DFT results

* niobium nitride (Nb16N17) (space group Pmm2): r2SCAN magnetic moment per atom 0.00 μ_B/atom
* AlTi2O5F (space group I4/m): r2SCAN magnetic moment per atom 0.00 μ_B/atom
* barium zinc tungstate (space group P-3m1): r²SCAN+rVV10 magnetic moment per atom 0.00 μ_B/atom
* cesium cobalt molybdenum nitride (Cs4Co2Mo2N7) (space group P-1): r2SCAN magnetic moment per atom 0.00 μ_B/atom